First-principles data

With optB88-vdW, we obtain for Sr2Sn4SbAs3 in Cm, #8 an energy of mixing from SrSn2Sb2 and SrSn2As2 in the R-3m structure of 9.357 meV/atom.